First-principles data

MoGeC2 (P3m1), (11-20) facet, 4.8 Å slab by PBE → near-Fermi-level density of states (DOS, window half-width ≈ 0.2 eV) 0.323 states/eV per atom
ZnNiCaP2 (I-4m2), (100) facet, 5.8 Å slab by PBE+rVV10L → near-Fermi-level density of states (DOS, window half-width ≈ 0.2 eV) 0.452 states/eV per atom
Al8Co3 (C2/m), (100) facet, 8.0 Å slab by PBE → near-Fermi-level density of states (DOS, window half-width ≈ 0.2 eV) 0.431 states/eV per atom
TiHf2Se6 (R-3) by optB86b-vdW (remark: doubtful) → near-Fermi-level density of states (DOS, window half-width ≈ 0.2 eV) 0.145 states/eV per atom
hcp elemental lead (P63/mmc), (0001) facet, 17.9 Å slab by PBEsol → near-Fermi-level density of states (DOS, window half-width ≈ 0.2 eV) 0.502 states/eV per atom
niobium hemicarbide, film with its surfaces parallel to the (10-10) planes, ~11 Å thick, outermost Nb replaced by Ta by PBEsol → near-Fermi-level density of states (DOS, window half-width ≈ 0.2 eV) 0.755 states/eV per atom
Co5Fe2, film with its surfaces parallel to the (100) planes, approximately 8 Å thick, {310} in cubic notation, with manganese replacing the outermost iron by PBE → near-Fermi-level density of states (DOS, window half-width ≈ 0.2 eV) 1.112 states/eV per atom, near-E_F spin polarization -66.84 %, largest on-site spin moment 3.660 μB
WTa, film with its surfaces parallel to the (100) planes, ~8 Å thick by PBE → near-Fermi-level density of states (DOS, window half-width ≈ 0.2 eV) 0.985 states/eV per atom
InPd2Sb (Pmma) by r2SCAN → near-Fermi-level density of states (DOS, window half-width ≈ 0.2 eV) 0.339 states/eV per atom
epsilon-InAu3, (100) facet, 7.1 Å slab by PBE → near-Fermi-level density of states (DOS, window half-width ≈ 0.2 eV) 0.439 states/eV per atom
Ta2NbC3 (P-62m), (10-11) surface, 7.5 Å film by PBEsol → near-Fermi-level density of states (DOS, window half-width ≈ 0.2 eV) 0.351 states/eV per atom
tetratantalum hafnium pentacarbide (C2/m), (100) facet, 18.3 Å slab by PBEsol → near-Fermi-level density of states (DOS, window half-width ≈ 0.2 eV) 0.326 states/eV per atom
FeB-type zirconium monogermanide, (100) facet, 14.2 Å slab by PBE → near-Fermi-level density of states (DOS, window half-width ≈ 0.2 eV) 0.523 states/eV per atom
RhCo2 (Immm), (010) surface, 5.4 Å film by PBE → near-Fermi-level density of states (DOS, window half-width ≈ 0.2 eV) 1.774 states/eV per atom, near-E_F spin polarization -67.12 %, largest on-site spin moment 1.942 μB
Sn4Cu (Ccce), (010) facet, 12.1 Å slab by PBE+D3(BJ) → near-Fermi-level density of states (DOS, window half-width ≈ 0.2 eV) 0.441 states/eV per atom
Ti2Te2P (R-3m), nanosheet, layer number N = 1 by rev-vdW-DF2 → near-Fermi-level density of states (DOS, window half-width ≈ 0.2 eV) 0.478 states/eV per atom
MoPt2-type Ni2V, (100) facet, 3.7 Å slab by LDA → near-Fermi-level density of states (DOS, window half-width ≈ 0.2 eV) 1.556 states/eV per atom
AgAl3 (Pm-3m), (111) facet, 9.4 Å slab by PBE (remark: doubtful) → near-Fermi-level density of states (DOS, window half-width ≈ 0.2 eV) 0.355 states/eV per atom
Y2CSe (R-3m), (11-20) facet, 5.6 Å slab by PBEsol → near-Fermi-level density of states (DOS, window half-width ≈ 0.2 eV) 0.595 states/eV per atom
Sn3Si (I-42d) by PBEsol → near-Fermi-level density of states (DOS, window half-width ≈ 0.2 eV) 0.499 states/eV per atom
WHfN2 (P-6m2), (11-20) facet, 7.3 Å slab by PBEsol → near-Fermi-level density of states (DOS, window half-width ≈ 0.2 eV) 0.555 states/eV per atom
CuO, (101) film, about 8 Å thick by PBEsol → near-Fermi-level density of states (DOS, window half-width ≈ 0.2 eV) 0.690 states/eV per atom
Al3Rh (P4/mmm), (110) facet, 10.1 Å slab by PBEsol → near-Fermi-level density of states (DOS, window half-width ≈ 0.2 eV) 0.583 states/eV per atom
NiCoSi2 (P21) by PBE → near-Fermi-level density of states (DOS, window half-width ≈ 0.2 eV) 0.420 states/eV per atom
scandium monogermanide (Cmcm), (001) facet, 16.8 Å slab by PBE → near-Fermi-level density of states (DOS, window half-width ≈ 0.2 eV) 0.532 states/eV per atom
RuGe2 (Fm-3m), (111) facet, 6.8 Å slab by PBEsol → near-Fermi-level density of states (DOS, window half-width ≈ 0.2 eV) 0.589 states/eV per atom
CoAl6, (001) film, about 13 Å thick, with Cu for the outermost Al by PBE → near-Fermi-level density of states (DOS, window half-width ≈ 0.2 eV) 0.416 states/eV per atom
Ni2FeMn (Pmmm), (110) facet, 6.3 Å slab by PBE → near-Fermi-level density of states (DOS, window half-width ≈ 0.2 eV) 0.895 states/eV per atom, near-E_F spin polarization -64.29 %, largest on-site spin moment 3.735 μB
ordered PtGe0.5Si0.5 (Pmn21), (100) facet, 5.4 Å slab by PBE → near-Fermi-level density of states (DOS, window half-width ≈ 0.2 eV) 0.425 states/eV per atom
CrAlB3 (Cm), (010) surface, 5.9 Å film by PBE (remark: doubtful) → near-Fermi-level density of states (DOS, window half-width ≈ 0.2 eV) 0.457 states/eV per atom
Ru2CrLi (Fm-3m), (110) facet, 10.3 Å slab by PBEsol (remark: doubtful) → near-Fermi-level density of states (DOS, window half-width ≈ 0.2 eV) 0.956 states/eV per atom
MnPdGe, (10-10) film, about 10 Å thick by PBEsol → near-Fermi-level density of states (DOS, window half-width ≈ 0.2 eV) 0.459 states/eV per atom, near-E_F spin polarization -36.12 %, largest on-site spin moment 3.526 μB